Simulation summary

Calculations on the band of the antisymmetric Ge-H stretch of GeH3 bonded to Ge (2 modes per cell) at the reacting site after the step GeH4(g) → GeH3* + H* (at neighbouring atoms of two dimers in one row (bare Ge and bare Ge)) on clean Si(001)-2×1 (2.4 nm² cell) with r2SCAN+rVV10 (remark: not checked against measurements; the product may have lower forms) yield an out-of-plane IR intensity per cell of 13 km/mol. Calculations on the band of the Si-O stretch of OH bonded to Si (mixed with the bend of OH bonded to Si; motion of the slab's own bonds; the higher in wavenumber of 2 such; one mode per cell) at the reacting site before the step O-SiMe3* + SiH2Cl2 → O-SiH2Cl* + SiMe3Cl (earlier: SiMe3(NMe2) binds at O-H and loses NMe2 as HNMe2) on α-cristobalite SiO2(101) with 4.9 single silanols per nm² (1.6 nm² cell) with DFT (PBEsol) (remark: not checked against measurements) yield an out-of-plane IR intensity per cell of 0.0 km/mol. With rev-vdW-DF2, we obtain for the band of the scissor of NH2 bonded to Si (the higher in wavenumber of 2 such; one mode per cell) at the reacting site after the step N-H* + N-Hf(NH2)3* → (N)2Hf(NH2)2* + NH3 (earlier: HfCl4 binds at N-H and loses Cl as HCl, then NH3 replaces the grafted group's Cl with NH2, releasing HCl (three times)) on β-Si3N4(0001) (NH2: 6.0 nm⁻², NH: 6.0 nm⁻²) (computational cell 1.5 nm² in area) (remark: not checked against measurements; the product may have lower forms) an out-of-plane IR intensity per cell of 5.8 km/mol.